{"compound": "SrCu2ZnGa", "space_group": "Imm2", "method": "r2SCAN meta-GGA", "Sr-4d N(E_F) per eV per Sr atom": 0.46, "Cu-3d N(E_F) per eV per Cu atom": 0.099, "Zn-3d N(E_F) per eV per Zn atom": 0.010, "Ga-4s N(E_F) per eV per Ga atom": 0.044, "Ga-4p N(E_F) per eV per Ga atom": 0.77}
{"compound": "La3AlSi2", "space_group": "Pnma", "method": "r2SCAN meta-GGA", "maximum sphere-projected spin moment [Bohr magnetons]": 0.18, "mean spin splitting ⟨ΔE_s⟩ of the filled bands (topmost 1 eV) [eV]": 0.016, "average spin splitting in the lowest 1 eV of unoccupied states [eV]": 0.023, "highest degree of spin polarisation of an electric current [%]": 9, "relative energy of the lowest-lying non-altermagnetic spin structure (lowest altermagnet taken as zero) [meV per magnetic atom]": 1.0}
{"compound": "La4Ir2In5", "space_group": "P2/m", "method": "r2SCAN meta-GGA", "5s-projected electron count per In site in the occupied bands": 1.2, "centroid of the occupied In 5s PDOS (E_F = 0) [eV]": -5.29, "5p-projected electron count per In site in the occupied bands": 1.9, "centroid of the occupied In 5p PDOS (E_F = 0) [eV]": -2.06}
{"compound": "Ca2Ir2ZnAl3", "space_group": "Cm", "method": "r2SCAN meta-GGA", "DOS at the Fermi level (SOC included) [per eV per atom]": 0.48, "cohesive energy with SOC [eV atom⁻¹]": 4.31}
{"compound": "Ti3NbAu2C2", "space_group": "P3m1", "method": "r2SCAN meta-GGA", "calculated energy gap including spin-orbit interaction [eV]": 0.00}
{"compound": "NaSbPo2", "space_group": "C2/c", "method": "r²SCAN+rVV10", "CIELAB lightness": 80, "CIELAB a*": -1, "CIELAB b*": 1, "colour coordinate C* (CIELAB)": 1}
{"compound": "Rb4AgF5", "space_group": "I4", "method": "r2SCAN meta-GGA", "E_hull [meV per atom]": 32, "cohesive energy [eV atom⁻¹]": 3.53, "density ρ [g/cm^3]": 4.37}
{"compound": "Cs2NaCuCl6", "space_group": "Fm-3m", "method": "r²SCAN+rVV10", "highest nuclear quadrupole resonance frequency of chlorine [MHz]": 18.1}
{"compound": "V5NiIr4", "space_group": "P4/mmm", "method": "r2SCAN meta-GGA", "saturation magnetisation μ_0M_s [T]": 0.34, "spin polarization at the Fermi level [%]": 8}
{"compound": "Ta2V3Ga", "space_group": "R-3m", "method": "r2SCAN meta-GGA", "bulk modulus [GPa]": 197}
{"compound": "C10H16BrN2O2S4Sb", "space_group": "P-1", "method": "r²SCAN+rVV10", "Br quadrupolar coupling magnitude [MHz]": 177, "highest nuclear quadrupole resonance frequency of bromine [MHz]": 89.0}
{"compound": "Mg3PtGa3Si2", "space_group": "P-62m", "method": "r2SCAN meta-GGA", "ε_2 at 0.5 eV excluding the intraband (Drude) term": 2.6, "ε_2 at 0.75 eV excluding the intraband (Drude) term": 11, "ε_2 at 1 eV excluding the intraband (Drude) term": 23, "ε_2 at 1.25 eV excluding the intraband (Drude) term": 28, "ε_2 at 1.5 eV excluding the intraband (Drude) term": 27, "ε_2 at 2 eV excluding the intraband (Drude) term": 37}
{"compound": "C4H4O4N2", "space_group": "P21/c", "method": "r²SCAN+rVV10 shifted to the HSE06 gap", "n(0)": 1.98, "ε_inf": 3.92, "real part of the complex refractive index at 589 nm": 2.20, "optical birefringence (λ → ∞)": 0.951, "Δn(589 nm)": 1.317, "constringence": 3.9}
{"compound": "Mg5VO6", "space_group": "C2/m", "method": "r²SCAN+U", "magnetization M [μB/atom]": 0.00}
{"compound": "LaY2Mg3Ir2Pd", "space_group": "Amm2", "method": "r2SCAN meta-GGA", "shortest Mg–Pd distance [Å]": 2.66, "shortest Mg–Ir distance [Å]": 2.78, "shortest Y–Ir distance [Å]": 2.98, "shortest La–Ir distance [Å]": 3.01}
{"compound": "Sr2Pd2Al3", "space_group": "C2/m", "method": "r2SCAN meta-GGA", "real part of the dielectric constant at a wavelength of 633 nm": -5.0, "absorptive part ε_2 of the complex permittivity for 633 nm light": 10}
{"compound": "ScMg2Co9", "space_group": "R-3m", "method": "r2SCAN meta-GGA", "E_f [eV atom⁻¹]": -0.04}
{"compound": "TiVMnCo", "space_group": "P4mm", "method": "r2SCAN meta-GGA", "saturation magnetisation μ_0M_s [T]": 0.25, "spin polarization at the Fermi level [%]": 79}
{"compound": "Y2RhGe", "space_group": "P21/m", "method": "r2SCAN meta-GGA", "modulus of rigidity [GPa]": 29.9, "modulus of elasticity in tension [GPa]": 80.7, "Poisson's ratio ν": 0.35, "density ρ [g/cm^3]": 6.57, "K [GPa]": 88.5, "A^U": 0.89}
{"compound": "BaCu2MnCl8", "space_group": "C2/m", "method": "HSE06 hybrid DFT", "calculated VBM–CBM gap [eV]": 1.48}
{"compound": "Cu4Ag3", "space_group": "C2/m", "method": "r2SCAN meta-GGA", "electronic DOS at the Fermi energy [per eV per atom]": 0.27}
{"compound": "CaHf2Rh3", "space_group": "P4/mmm", "method": "r2SCAN meta-GGA", "5d-projected electron count per Hf site in the occupied bands": 2.8, "centroid of the occupied Hf 5d PDOS (E_F = 0) [eV]": -3.27, "4d-projected electron count per Rh site in the occupied bands": 8.4, "centroid of the occupied Rh 4d PDOS (E_F = 0) [eV]": -2.96}
{"compound": "TiMoN2", "space_group": "P4/mmm", "method": "r2SCAN meta-GGA", "ε_2 at 0.5 eV excluding the intraband (Drude) term": 54, "ε_2 at 0.75 eV excluding the intraband (Drude) term": 81, "ε_2 at 1 eV excluding the intraband (Drude) term": 68, "ε_2 at 1.25 eV excluding the intraband (Drude) term": 46, "ε_2 at 1.5 eV excluding the intraband (Drude) term": 26, "ε_2 at 2 eV excluding the intraband (Drude) term": 13}
{"compound": "HfTiC", "space_group": "Pmmn", "method": "r2SCAN meta-GGA", "C11 [GPa]": 340, "C12 [GPa]": 102, "C13 [GPa]": 64.4, "C22 [GPa]": 343, "C23 [GPa]": 102, "C33 [GPa]": 190}